1. AgAl5 (space group Pmmm): DFT (r2SCAN) electron-phonon coupling strength λ 0.455, 300 K electron mean free path 15.04 nm
2. tetragonal CaAg5Ga (space group I-4m2, #119): DFT (PBEsol) DOS near EF (about ±0.2 eV) 0.363 states/eV per atom, shear modulus (VRH average) 19.78 GPa, Young's modulus E in the Hill approximation 55.16 GPa, C11 104.3 GPa, C12 87.00 GPa, C13 60.94 GPa
3. cubic Sr3SbBr3 (space group Pm-3m, #221): DFT (r2SCAN) E_f -2.12 eV atom⁻¹
4. triclinic ordered Al0.75Ga0.25P0.25As0.5Sb0.25 (space group P1, #1): DFT (PBEsol) E_f -0.34 eV atom⁻¹
5. ZrPtCuAl (space group F-43m): MACE-MPA-0 (machine-learned potential) E_f -0.74 eV atom⁻¹
6. trigonal ordered Mg0.25Cd0.75S0.5Te0.5 (space group P3m1, #156): DFT (r2SCAN) V/N 29.6 A^3/atom
7. tetragonal ordered Ga0.2Al0.8P (space group I-4, #82), +1% biaxial strain in the (110) plane, other dimensions held: hybrid DFT (HSE06) computed band gap 2.26 eV
8. rhombohedral NaSrCaInBr6 (space group R3, #146), on the lattice of NaCaCdInBr6: hybrid DFT (HSE06) computed band gap 3.94 eV
9. rhombohedral ordered Mg0.25Cd0.75Se0.25Te0.75 (space group R3m, #160): hybrid DFT (HSE06) computed Eg^dir 1.631 eV
10. cubic Ca2AuP (space group Fm-3m, #225): DFT (r2SCAN) E_f -1.03 eV atom⁻¹
11. beta-Y2Si2O7 (space group C2/m), -0.75% biaxial strain in the (100) plane: DFT (r2SCAN) energy difference ΔE with respect to the unstrained lattice 0.912 meV per atom, average in-plane stress (σxx + σyy)/2 (tensile > 0) -1.498 GPa
12. cubic Ba3SnTe4 (space group Pm-3m, #221): PET-OMAD-S (machine-learned potential) shear modulus (VRH average) 16.43 GPa, Young's modulus E in the Hill approximation 42.51 GPa, frequency of the highest optical mode at Γ in the computed cell 118.7 cm-1, Hill-averaged Poisson ratio 0.293, longitudinal acoustic velocity (polycrystalline average) 3.203 km/s, polycrystalline shear wave velocity 1.733 km/s